Hf0.5Zr0.5O2 with the monoclinic P21/c structure, Ca acceptors on 3.12% of the cation sublattice, O-site vacancies (1.56%) providing charge compensation, Zr16Hf15CaO63 SQS supercell, one configuration, matched to the polar phase's (001) plane at +1% biaxial strain, own lowest-energy orientation
functional: r2SCAN+rVV10
effective coordination number of Ca: 5.9
mean bond length of Ca: 2.282 Å
effective coordination number of Hf: 6.7
mean bond length of Hf: 2.131 Å
effective coordination number of Zr: 6.6
mean bond length of Zr: 2.145 Å

Ca-doped, O-deficient tetragonal HfO2 (P42/nmc) with Ca on 3.12% of cation sites and compensating vacancies on 1.56% of O sites, Hf31CaO63 SQS supercell, one configuration, matched to the polar phase's (001) plane at 0% biaxial strain, own lowest-energy orientation
functional: r2SCAN+rVV10
effective coordination number of Ca: 6.5
mean bond length of Ca: 2.327 Å
effective coordination number of Hf: 6.4
mean bond length of Hf: 2.127 Å
effective coordination number of O: 3.2
mean bond length of O: 2.130 Å

Pca2₁ ZrO2 with 3.12% Ca on cation sites, compensated by vacancies on 1.56% of O sites, (001) layer biaxially strained by -1%, one Zr31CaO63 quasirandom cell, no configurational averaging
functional: r2SCAN+rVV10
effective coordination number of Ca: 5.9
mean bond length of Ca: 2.289 Å
effective coordination number of Zr: 6.7
mean bond length of Zr: 2.136 Å
effective coordination number of O: 3.4
mean bond length of O: 2.137 Å

perovskite (SrTiO3)_8 containing 4 substitutional Ca at Sr positions, one quasi-random cell, (110) film at 0% biaxial strain, space group Pm
functional: r2SCAN+rVV10
remark: not checked against measurements; for one orientation of the dopants
effective coordination number of Ca: 8.2
largest displacement of Ca from its ideal site: 0.47 Å
mean bond length of Ti: 1.940 Å
shortest bond of Ti: 1.823 Å
effective coordination number of Ti: 5.6
largest displacement of Ti from its ideal site: 0.18 Å